First-principles data

* non-crystalline SiO2 carrying 4.1 OH per nm² of surface, C atom (in C7H9O2Si; bonded to 3 H and O) of the adsorbed product of the step O-SiPh(OMe)2* + H2O → O-SiPh(OH)(OMe)* + MeOH (earlier: SiPh(OMe)3 binds at O-H and loses OMe as MeOH), θ = 0.69 nm⁻²: PBEsol ΔSCF on r2SCAN+rVV10 geometries (remark: not checked against measurements; one small patch, and a learned potential made the glass; the surface is metastable, as it has a lower form; the product may have lower forms) core-level C 1s binding-energy shift (relative to C bonded to 3 H and O in gaseous SiPh(OMe)3) 0.27 eV